First-principles data

With r2SCAN, we obtain for Re on Au's site in AuAl2 in Fm-3m a Bader charge on Re of -5.10 e, a Re magnetic moment of 0 μ_B, a V_rel of 2.5 Å3 and a closest Re-Al contact of 2.53 Å.

Calculations on MoS2 in P63/mmc (2H, (0001)[2-1-10] shear, all other stress components relaxed) with r²SCAN+rVV10 yield a gap between the layers (at 7.9% shear strain) of 3.168 Å, a gap between the layers (at 8.8% shear strain) of 3.179 Å and a gap between the layers (at 10.5% shear strain) of 3.197 Å.

With HSE06 on r²SCAN geometries, we obtain for an O atom (bonded to 2 In and 1 Ga; 1.71 Å from the defect) at interstitial H (charge -1; as a hydroxyl; nearest metals Ga at 2.3 Å, Ga at 2.5 Å, In at 2.5 Å, Ga at 2.9 Å and In at 3.0 Å) in amorphous In-Ga oxide (In:Ga = 1:2) (remark: such values missed their lab check; a learned potential made the glass; metals trap two of the electrons, and in HSE06 such forms are almost never as stable as charge +1; includes a lasting rearrangement of the glass) a ¹⁷O QCC (C_Q) of -3.43 MHz.

Calculations on an In atom (bonded to 6 O at 2.10 to 2.44 Å) in amorphous In2O3 (defect-free, quenched sample 5) with r²SCAN with semicore states (remark: such values missed their lab check, which had only other elements; a learned potential made the glass) yield a ¹¹⁵In quadrupolar coupling constant C_Q of 162 MHz.

With r2SCAN, we obtain for Si incorporated on the Hf sublattice next to W incorporated on the Hf sublattice in m-HfO2 (spin-polarized, total moment 1 μB at charge state +3 and 0 μB at charge state +2) (remark: the same atoms are lower as another defect; one charge would lose its carrier to a band; such barriers missed their lab check, and real ones can be far lower) a classical barrier to electron trapping by the defect in charge state +3, from configuration-coordinate curves of 2.37 eV.

Calculations on the reaction SiH2Cl* + H* → SiH2* + HCl(g) (elimination from an adsorbed fragment; the group's Cl leaves with the other site's H) at two bonded surface atoms (Si-SiH2Cl and C-H) on otherwise H-covered 4H-SiC(11-20) (1.07 nm² cell) with r²SCAN+rVV10 (remark: the reference surface relaxed to a lower form) yield a TS bond length of the new Cl-H bond of 1.54 Å, a saddle-point distance R(Si···Cl) of the bond broken in the reaction of 2.75 Å, a saddle-point distance R(C···H) of the bond broken in the reaction of 1.58 Å and a transition-state ν_imag (lower bound) of 949 cm-1.

Calculations on Re incorporated on the Ga sublattice in monoclinic Ga2O3 (6-fold O-coordinated Ga site, mean distance 2.00 Å, total magnetic moment 1 μB for q = +3 and 2 μB for q = +2) with r2SCAN yield a mass-weighted displacement ΔQ between charge states +3 and +2 of 1.96 amu^½ Å and a largest single-atom relaxation between charge states +3 and +2 of 0.12 Å.

With HSE06, we obtain for Mn on Ge's site in rutile GeO2 in P42/mnm (charge 0, spin 3/2, about D2h symmetry, nucleus: Mn with 6 O at 1.88 to 1.91 Å, part of the defect and with the most spin) (remark: transition-metal guests' couplings missed their lab check; the orbital term is left out, and may be large) a ⁵⁵Mn isotropic hyperfine coupling constant of -124 MHz and an axial hyperfine constant b(⁵⁵Mn) (A∥ = A_iso + 2b) of 5.38 MHz.

With DLPNO-CCSD(T)/CBS//B3LYP-D4 plus ωB97M-V/SMD solvation, we obtain for the rupture of the silicon–silicon bond in a SiH(SiH3)(OH)-SiH3 cluster representing silicon by HF together with H3O⁺ in aqueous medium (reactants plus 3 explicit H2O, preformed etchant complex conc. 1 M, associative mechanism) (remark: this method missed its lab check; the change with temperature is unreliable) a log₁₀(k_TST/s⁻¹) per bond (80 °C, [preassociated etchant] = 1 M) of -6.8.

With rev-vdW-DF2//r²SCAN+rVV10, we obtain for the removal of one surface atom as C(g) on diamond(111), with one H on each top C atom, after adsorbing 9.1 O per nm² (cell area 0.88 nm²) (remark: not checked against measurements; an upper bound) a removal energy of the most easily removed site found, with surface species providing any ligands of 12.02 eV.

With ωB97X-D3(BJ), we obtain for the reactant complex of the gas-phase ligand exchange Co(tmeda)Cl2 + AlH(CH3)2 → CoH(tmeda)Cl + Al(CH3)2Cl (quartet; tmeda: tetramethylethylenediamine) a separation of the aluminum and chlorine atoms between which the reaction forms a bond of 2.37 Å and an Al-Cl MBO (bond formed on reaction) of 0.52.

With r²SCAN + harmonic transition-state theory, we obtain for an added oxygen atom in amorphous TiB2 (average over structural realizations, tunnelling omitted) (remark: not checked against measurements; the glass itself settled at a site, which makes this unsure; the glass itself settled at a saddle, which makes this unsure; a most stable site has a host atom moved to another place, and a lower one may have been missed; an unconverged hop may be higher; a lower path may have been missed; for H in metallic glasses such barriers are mostly above the measured ones; a learned potential made the glass; may be off by several orders of magnitude) a lg(D/(m²·s⁻¹)) at 25 °C of -68.5, a lg(D/(m²·s⁻¹)) at 100 °C of -56.0 and a lg(D/(m²·s⁻¹)) at 400 °C of -34.0.

With r²SCAN+rVV10, we obtain for the etch reaction LaCl3(s) + 2 CH3SH(g) → LaCl(SCH3)2(g) + 2 HCl(g) of LaCl3 bulk phase in P63/m an overall reaction energy per atom removed of 5.19 eV.

With r²SCAN molecular dynamics, we obtain for one impact of a neutral 25 eV Ar atom on F/Si(100) at a coverage of 13.5 atoms/nm² (starting from the clean p(2×2) buckled-dimer surface) (incident along the normal, aimed at a point 0.1 Å from the highest atom, which is F, on a line that passes 0.10 Å from F 1.0 Å above the top and 1.01 Å from Si 0.2 Å below the top, slab at 0 K, depths below the host's highest atom, negative above it) (remark: one trajectory, not a mean) a total kinetic energy of the slab atoms after 509.2 fs of 2.62 eV.

Calculations on the transition state for conversion of SiH(CH3)3 and CH3CH2OH into Si(CH3)3(OCH2CH3) and H2 by homogeneous vapor-phase protonolysis (S = 0 pathway) with ωB97X-D3(BJ) yield a r_Si–H (breaking bond) of 1.80 Å, a Mayer bond index of the breaking Si···H bond of 0.57, a r_H–O (breaking bond) of 1.08 Å, a Mayer bond index of the breaking H···O bond of 0.59, an interatomic distance R(Si-O) of the incipient bond of 1.92 Å and a Mayer bond order of the forming Si-O bond of 0.56.

With transition-state theory with Eckart tunneling on ωB97M-V//ωB97X-D3(BJ), we obtain for the protonolysis reaction PtF6(g) + N2H4(g) → Pt(NH2NH)F5(g) + HF(g) (remark: this method missed its lab check on rates; in ωB97M-V at 300 °C it's limited by collisions, so only an upper bound; overstated, as the saddle lies below the reactants; strong spin-orbit coupling is left out) a log10 of the ratio of reaction rate to collision rate at 100 °C in the high-pressure limit of 0.0, a log10 of the ratio of reaction rate to collision rate at 200 °C in the high-pressure limit of 0.0, a log10 of the ratio of reaction rate to collision rate at 300 °C in the high-pressure limit of 0.0 and a log10 of the ratio of reaction rate to collision rate at 400 °C in the high-pressure limit of 0.0.